Calculations on Ir on Hf's site in monoclinic HfO2 (P21/c) (net spin 1 μB at charge 0 and 0 μB at charge -1) with HSE (remark: such energies were too low in their lab check) yield a vertical photoluminescence energy for electron capture at charge 0 of 2.24 eV and a vertical optical transition energy for electron ionization at q = -1 of 3.96 eV.